Simulation summary

Compound	Symmetry	Case	Functional	Remark	Total magnetic moment per atom [μB/atom]
Fe11Si	Cmmm	(010) surface, 17.7 Å film	DFT-PBEsol	-	1.90
TiMoWO9	P4mm	-	DFT-r2SCAN	doubtful: two programs disagree under PBEsol	0.17
UNiSb$_2$	No. 129	(100) slab, 8.6-Å-thick slab	vdW-DF2	-	0.49
Fe$_5$Co$_3$Pt$_2$	No. 123	-	DFT-HSE06	-	2.23